Crystal, Space group, Functional, Remark, Mean AM spin splitting at the HSE06 level [eV]
cobalt monoxide (CoO), No. 20, a test of r2SCAN+U's magnetic order (no splitting calculated), -, 0.000
TaBr₂F₂, No. 64, a study of an altermagnet's splitting in HSE06 (with r2SCAN+rVV10's k-mesh correction), -, 0.008
NaMnHO, No. 24, a study of an altermagnet's splitting in HSE06 (with r2SCAN's k-mesh correction), from a coarse k-mesh, 0.111
LiRuO₃, No. 161, a study of an altermagnet's splitting in HSE06 (with r2SCAN's k-mesh correction), -, 0.086